[rVV10] AsSe2S3F (P1) (remark: doubtful: the cell and its end members may not have kept one structure): formation energy referenced to the P1 phases of AsS5F and AsSe5F = 14.89 meV per atom